Formula, Symmetry, Case, Theory, Remark, Result
InGaZnO4 in a low-density amorphous state at 5.24 g/cm³, -, "O atom (bonded to 2 In and 1 Ga; 2.83 Å from the defect) at an O vacancy holding two H (charge +2; as one H on metal and a hydroxyl; the missing O was bonded to 1 In, 1 Ga and 1 Zn; nearest metals Ga at 1.6 Å, Zn at 2.0 Å, Zn at 3.0 Å, In at 3.0 Å and In at 3.6 Å)", LAK on r²SCAN geometries, such values missed their lab check; a learned potential made the glass, ¹⁷O C_Q 4.27 MHz
Rh2B, Pnma, "crystal structure from r2SCAN, cell edges b, a, c in order of increasing length", r²SCAN + spin-orbit coupling + Boltzmann transport with a constant relaxation time, the same calculation in r2SCAN missed its lab check on Hall coefficients for a constant mean free path; a component's sign depends on the scattering that is assumed, "initial slope dρ_H/dB of the ordinary Hall resistivity for B ∥ a at 295 K (negative if electron-like) -1.08 ×10⁻¹⁰ m³/C; initial slope dρ_H/dB of the ordinary Hall resistivity for B ∥ b at 295 K (negative if electron-like) -2.72 ×10⁻¹⁰ m³/C; low-field ordinary Hall coefficient RH at 295 K for B ∥ c 1.84 ×10⁻¹⁰ m³/C; orientation-averaged normal Hall coefficient at 295 K (low field, negative for n-type conduction) -0.654 ×10⁻¹⁰ m³/C"
wurtzite GaN with compensating vacancies on 4.17% of the cation sites and compensating vacancies on 4.17% of the N sites, -, "stress-free, Ga46N46 cell, uniform polarization reversal through the layered hexagonal structure", GGA-PBEsol, -, half the switched polarization along c 121.4 μC/cm²
Hf(NMe2)4 adsorbed on bare AlN(10-10), -, "molecular adsorption, coverage 0.59 nm⁻²", rev-vdW-DF2//r²SCAN+rVV10, "not checked against measurements; partly dissociated, with a bond stretched by over 18%", "E_slab+ads − E_slab − E_ads,free -5.17 eV"
CaF2, Fm-3m, "P migration by the interstitial mechanism, path: the lowest for long-range travel within one plane, charge -1", r²SCAN, a rival form or path lies close; not checked against measurements, "lowest principal component of the activation elastic dipole tensor, transition state minus the orientation average of the ground state (positive if the crystal expands) -8.5 eV; second-largest eigenvalue of the migration dipole tensor P_sad − ⟨Pgs⟩, ground state averaged over its orientations, positive sign for dilation -5.3 eV; maximum eigenvalue of the elastic dipole difference P_saddle − ⟨Pgs⟩, with ⟨ ⟩ the average over orientations (positive = expansive) 10.6 eV"
bare (100) face of TiN, -, "RuO4 adsorbed on a full inhibitor layer of butylphosphonic acid (bound by BuPO3H2 → PC4H10O3* + ½ H2; 5.6 per nm²), 1.78 nm² slab cell, gas phase at 10 Pa", transition-state theory on rev-vdW-DF2//r²SCAN+rVV10, "not checked against measurements; its electronic state is in doubt; the adsorbed precursor is ionized, so this holds only at about one per cell; with estimated vibrations", "base-10 logarithm of the equilibrium fractional coverage of the intact adsorbate at 250 °C, without reactions -5.9"
oxidation of the Ge–Si bond in SiGe (modeled by the cluster GeH2(SiH3)-SiH3) by H2O2 combined with NH3 in aqueous solution, -, "stepwise oxidation mechanism, with 3 additional explicit waters, etchant as a preformed complex at 1 M", ωB97M-V/SMD//B3LYP-D4, this method missed its lab check; the vibrations don't confirm a saddle, "Gibbs energy of the third transition state relative to the separated reactants (Ge-O forms, O-O breaks and 2 H transfers, 25 °C) 78.0 kJ/mol"
Ti7Cl16, Pnnm, -, rev-vdW-DF2, not checked against measurements; open d shells are described poorly without a U, "harmonic-phonon reaction enthalpy for formation from solid Ti and Cl2 gas (298 K, 1 bar) -1.727 eV per atom"
Sc-substituted wurtzite GaN (37.5% cation-site substitution), -, "cell and ions relaxed to zero stress, single Ga30Sc18N48 SQS cell", LDA, not checked against measurements, square of the thickness-mode electromechanical coupling factor kt 12.6 %
rutile (TiO2), -, "Al-vacancy pair (Al_Ti–v_O), charge +2, spin 1/2, about C1 symmetry, nucleus: O with 3 Ti at 1.89 to 2.01 Å, 2.8 Å from the atom with the most spin, mean of 2 alike", DD-PBE0 on HSE06 geometries, -, a_iso(¹⁷O) -3.65 MHz; ¹⁷O anisotropic hfi parameter (A∥ − a)/2 -3.84 MHz; nuclear quadrupole coupling constant of ¹⁷O 1.52 MHz; ∫(ρ↑ − ρ↓) dV over the atom's Voronoi cell 0.021 electrons
α-quartz SiO2, P3_221, "Cd dopant on a Si site (Cd_Si), total magnetic moment 4 μB for q = +2 and 3 μB for q = +1, metastable configuration at q = +1", HISS, the same atoms are lower as another defect; the spin is unsure; this method missed its lab check, charge-state transition level (2+/+) referenced to the VBM 0.75 eV; charge-state transition level (2+/+) under the CBM 8.23 eV
bare Ru(0001), -, "tetrakis(ethylmethylamido)hafnium adsorbed on a full inhibitor layer of bis(dimethylamino)dimethylsilane (bound by SiMe2(NMe2)2 → SiC6H17N2* + ½ H2; 1.9 per nm²), less one molecule per cell,, 1.57 nm² cell, gas at 10 Pa", transition-state theory on optB88-vdW//r²SCAN+rVV10, not checked against measurements; with estimated vibrations, "base-10 logarithm of the equilibrium fractional coverage of the intact adsorbate at 250 °C, without reactions -2.3"
HfSiO4 with an amorphous structure, -, "one Kr atom, at the bottleneck of one simulation cell, within a ring of 3 Hf, 4 Si and 7 O, centered 1.6 Å from the nearest atom of the unperturbed glass, shortest contact Kr···O 2.69 Å", r²SCAN+rVV10, a learned potential made the glass, "length of the jump through the saddle point 4.6 Å; maximum displacement of any glass atom between the initial and final states of the hop 0.6 Å; barrier height of that single hop above the higher of its two minima, at coarser numerical settings 1.76 eV; migration energy Em for that individual jump from its deeper side, computed with coarser settings 2.54 eV"
substitutional Cl at the O site in a-InGaZnO with In:Ga:Zn = 2:1:1, -, -, HSE, "a learned potential made the glass; not checked against measurements; some of its traps are shallow in r2SCAN, and may ionise in a larger cell", "σ[ε(+1/-1)], site-to-site 0.36 eV"
a Si dangling bond (backed by three Si) near the interface of HfSiO4 on Si(001), -, "0.6 Å into the Si from interface 1, the upper (001) face of Si against HfSiO4, total charge 0, reaction: Si• + HF → Si-F + H", HISS, "one path at one site in one model; the released atom ends up bonded, not free; not checked against measurements", "reaction energy, ΔE 0.76 eV"
"hydroxylated monoclinic ZrO2(-111), with 4.5 bridging OH per nm²", -, "adsorbed product of the step (O)2Zr(NMe2)2* + H2O → (O)2Zr(NMe2)(OH)* + HNMe2 (earlier: Zr(NMe2)4 binds at O-H and loses NMe2 as HNMe2, then the grafted group loses NMe2 as HNMe2 to another O-H), coverage 0.75 per nm²", r²SCAN on r²SCAN+rVV10 geometries, the product may have lower forms, E_vac(with adsorbate) − E_vac(without adsorbate) -0.03 eV
wurtzite GaN co-doped with Mg (4.17% of cation sites) and Hf (4.17% of cation sites), -, "cell and ions relaxed to zero stress, single Ga44Mg2Hf2N48 SQS cell", r²SCAN, the same calculation in r2SCAN+rVV10 missed its lab check, high-frequency dielectric constant perpendicular to the c axis 5.42; optical dielectric constant along the c-axis 5.59
non-crystalline SiC hydrogenated to 42 at.% H (cell formula Si40C44H60), -, "reaction Si-H + NH3 → Si-NH2 + H2 of one molecule with one Si-H bond, local environment of one 1.5 Å bond selected for low product-state energy: target Si linked to 1 H and 3 C, outgoing H to 1 Si", PBE0-D3(BJ) on r²SCAN+rVV10 geometries, "barely checked against measurements; the glass is a bond-switching model; other bonds change too; probably about 0.2 eV too low, to judge by coupled cluster on molecules", ETS (vs. free gas + empty glass) 1.66 eV
amorphous indium-zinc oxide (5:1 In:Zn), -, "O atom (neighbours In at 2.15 Å (which has 5 O), In at 2.19 Å (5 O), In at 2.23 Å (5 O), In at 2.62 Å (5 O); 1.94 Å from the defect) at an O vacancy (charge 0; the missing O was bonded to 4 In; nearest metals In at 2.0 Å, In at 2.1 Å, In at 2.3 Å, In at 2.4 Å and In at 3.5 Å)", r²SCAN, such values missed their lab check; a learned potential made the glass; it may ionize in a larger cell, ¹⁷O C_Q -4.12 MHz; asymmetry ηQ of the quadrupole coupling tensor 0.79
one Ir adatom on freestanding perfect 1H-WSe2 monolayer with the in-plane lattice expanded by 4% biaxially, -, "adsorbed state, relaxed", r²SCAN+rVV10, -, Bader charge on the Ir atom -0.12 e; Hirshfeld moment on Ir 0.66 μB; net magnetic moment (spin) 1 μB; shortest Ir–Se distance d_min 2.37 Å; shortest Ir–W distance d_min 2.61 Å
the reaction CH3CCH* → CH2CCH* + H* on Cu(111), -, -, harmonic transition-state theory on RPBE//rev-vdW-DF2, -, "log10(kf/s⁻¹) at 200 °C -2.5; log10(kf/s⁻¹) at 300 °C 0.2; log10(kf/s⁻¹) at 400 °C 2.1; log10 of the reverse rate constant in s⁻¹ at 300 °C, per site at unit coverages 7.0; log10 γ at 300 °C, γ = reaction probability per gas-surface collision -12.9"
amorphous indium-gallium oxide (3:1 In:Ga), -, "In atom (bonded to 6 O at 2.11 to 2.24 Å), no defects, quench #4", r²SCAN, "such values missed their lab check, which had only other elements; a learned potential made the glass", indium-115 quadrupolar coupling C_Q 166 MHz; asymmetry ηQ of the quadrupole coupling tensor 0.85
gas-phase DEA reaction IrS2 + e⁻ → IrS⁻ + S, -, -, ωB97M-V//ωB97X-D3(BJ), not checked against measurements; spin-contaminated, thermochemical threshold Eth(0 K) 1.94 eV
"formation of LiI⁺, LiI and 2 outgoing electrons by electron impact on gas-phase [LiI]2", -, -, ωB97M-V//ωB97X-D3(BJ), not checked against measurements, thermochemical threshold Eth(0 K) 10.05 eV